Formula  Symmetry  Theory  r2SCAN in-plane m*e,max/m*e,min  r2SCAN conduction-band effective mass along the lightest intralayer direction [m_0]
monoclinic Ga₂S₅  C2/c  derived from a calculation of effective masses (r2SCAN on HSE06+D3's structure, without spin-orbit coupling)  6.82  0.22